Calculated properties

compound, symmetry, system, method, remark, smallest-magnitude principal value of the ¹⁴N hyperfine tensor [MHz], nitrogen-14 hyperfine interaction tensor eigenvalue with the middle absolute value [MHz], largest-magnitude principal value of the ¹⁴N hyperfine tensor [MHz], part of the ¹⁴N hyperfine constant a_iso due to core-electron spin polarization [MHz]
aluminum nitride, -, "Y-for-Al substitution next to a N-site vacancy, charge -2, spin 1/2, about Cs symmetry, nucleus: N with 4 Al at 1.88 to 1.90 Å, 6.43 Å from the atom with the most spin, mean of 2 alike", HSE06, -, 1.70, 1.72, 2.24, -0.11
h-BN, P63/mmc, "Si on B's site next to a vacancy of N, at the measured lattice, charge -1, spin 1/2, about C2 symmetry, nucleus: N with 2 B at 1.42 to 1.43 Å and 1 Si at 1.86 Å, 1.86 Å from the atom with the most spin, mean of 2 alike", HSE06, -, 6.26, 6.40, 9.40, -0.64
gallium nitride, -, "In-for-Ga substitution next to a Mg-for-Ga substitution, charge 0, spin 1/2, about C1 symmetry, nucleus: N with 2 Ga at 1.89 Å, 1 Mg at 2.03 Å and 1 In at 2.07 Å, 3.24 Å from the atom with the most spin", HSE06, may not be the lowest state of this charge; the cell is far too small for this state; sensitive to the k-mesh, -1.16, -1.17, 5.38, -2.21